First-principles data

transition-state theory on r²SCAN+rVV10 (no better than guessing on published processes) run on uncovered TiN(100) vs. amorphous Si₃N₄ functionalized with NH₂ at 4.3/nm² and NH at 4.3/nm², initial uptake of (2,4-dimethylpentadienyl)(ethylcyclopentadienyl)ruthenium after the inhibitor pyridine (100 Pa; a full layer wherever it stays), precursor gas at 10 Pa (remark: this method missed its lab check on sticking probabilities; first steps on ideal surfaces, not a film's selectivity; one patch of a glass that a learned potential made; the slab has a lower form; this approach missed its lab check on selectivity; uptake on Si3N4 may be too low; uptake on TiN(100) may be too low) finished: log10 of the uptake rate on TiN(100) over that on Si3N4 (250 °C) = -56.6, log10 of the uptake rate on TiN(100) over that on Si3N4 (350 °C) = -48.5